First-principles data

| formula | functional | Sc-C distance (new bond in the first product) [Å] | Sc-C Mayer bond order (new bond in the first product) | Hirshfeld charge on the Sc in the first product [e] | Al-N distance (new bond in the second product) [Å] | Al-N Mayer bond order (new bond in the second product) | Hirshfeld charge on the Al in the second product [e] |
|---|---|---|---|---|---|---|---|
| the gas-phase ligand exchange Sc(N(CH3)2)3 + Al(CH3)3 → Sc(N(CH3)2)2(CH3) + Al(N(CH3)2)(CH3)2 | ωB97X-D3(BJ) | 2.22 | 0.96 | 0.71 | 1.78 | 1.14 | 0.57 |